Compound  System  Method  Remark  Result
amorphous Al₂O₃ with 7.2×10¹⁴ OH/cm²  reaction MoCl5 → MoCl4* + Cl* at a full inhibitor layer of isopropanol (bound by iPrOH + OH* → C3H7O* + H2O; 3.6 per nm²), less one molecule per cell,, 10 Pa gas pressure, 1.11 nm² cell  transition-state theory on optB88-vdW//r2SCAN+rVV10  not checked against measurements; a product has no bond to the surface, and might desorb; a surface atom is drawn up, over an unknown barrier; from a constrained structure, not a true saddle; one patch of a glass that a learned potential made; other bonds change too; the product can fall back, so it assumes a further step that takes 1 s; the slab has a lower form; with estimated vibrations  base-10 logarithm of the per-site net rate in s⁻¹ at 250 °C, assuming no competing reactions 2.5; base-10 logarithm of the per-site net rate in s⁻¹ at 400 °C, assuming no competing reactions -1.1; base-10 logarithm of the per-site net rate in s⁻¹ at 550 °C, assuming no competing reactions -3.4
amorphous SiO₂ with 4.1×10¹⁴ OH/cm²  reaction O-[C6H12BO2]* + MoCl5 → O-MoCl4* + [C6H12BO2]Cl at a full inhibitor layer of pinacolborane (bound by HBpin + H* → BC6H12O2* + H2; 2.8 per nm²), 10 Pa gas pressure, 1.45 nm² cell  transition-state theory on rev-vdW-DF2//r2SCAN+rVV10  not checked against measurements; one patch of a glass that a learned potential made; the reference layer relaxed to a lower form; the slab has a lower form; with estimated vibrations  base-10 logarithm of the per-site net rate in s⁻¹ at 250 °C, assuming no competing reactions -16.7; base-10 logarithm of the per-site net rate in s⁻¹ at 400 °C, assuming no competing reactions -13.1; base-10 logarithm of the per-site net rate in s⁻¹ at 550 °C, assuming no competing reactions -10.8
bare Ru(0001) surface  reaction HfCl4 → HfCl3* + Cl* at a full inhibitor layer of HCOOH (bound by HCOOH → CHO2* + ½ H2; 7.6 per nm²), 10 Pa gas pressure, 1.57 nm² cell  transition-state theory on rev-vdW-DF2//r2SCAN+rVV10  not checked against measurements; from a constrained structure, not a true saddle; the inhibitors move aside, over an unknown barrier; the product can fall back, so it assumes a further step that takes 1 s; with estimated vibrations  base-10 logarithm of the per-site net rate in s⁻¹ at 150 °C, assuming no competing reactions -11.9; base-10 logarithm of the per-site net rate in s⁻¹ at 250 °C, assuming no competing reactions -12.2; base-10 logarithm of the per-site net rate in s⁻¹ at 350 °C, assuming no competing reactions -12.3
amorphous HfO₂ with 6.7×10¹⁴ OH/cm²  reaction O-H* + HfCpCl3 → O-HfCl3* + CpH (HfCpCl3 = trichloro(cyclopentadienyl)hafnium), 10 Pa gas pressure, 1.19 nm² cell  transition-state theory on ωB97M-V//r2SCAN+rVV10  r2SCAN+rVV10 missed its lab check on sticking probabilities; one patch of a glass that a learned potential made  base-10 logarithm of the per-site net rate in s⁻¹ at 150 °C, assuming no competing reactions -1.8; base-10 logarithm of the per-site net rate in s⁻¹ at 250 °C, assuming no competing reactions 1.1; base-10 logarithm of the per-site net rate in s⁻¹ at 350 °C, assuming no competing reactions 3.1; base-10 logarithm of the per-site net rate in s⁻¹ at 450 °C, assuming no competing reactions 3.9